Simulation summary

Q: What does r2SCAN meta-GGA give for δ-Cr?
A: The unscreened Drude plasma energy is 3.82 eV, the lowest plasmon energy ħω_pl is 12.07 eV, the negative of the ratio of the real to the imaginary part of the permittivity at 633 nm is 0.14, the solar absorptance of an opaque sample is 31 %, the daylight transmittance of a 10 nm film is 11 % and the mean imaginary dielectric constant ε₂ due to interband transitions at wavelengths of 800 to 2500 nm is 85.

Q: What does r2SCAN meta-GGA give for Sr2PtZn3Ga4 intermetallic (P-4m2)?
A: The unscreened Drude plasma energy is 5.48 eV, the minimum unscreened ħω_p over polarizations is 3.87 eV, the lowest plasmon energy ħω_pl is 12.44 eV, the negative of the ratio of the real to the imaginary part of the permittivity at 633 nm is 0.88, the solar absorptance of an opaque sample is 33 % and the daylight transmittance of a 10 nm film is 33 %.